DFT results

1. (11-20) MnCoPb surface in P6$_{3}$/mmc, #194, 9.0 Å thick layer: PET-OMat-S (machine-learned potential) surface energy 0.29 J/m2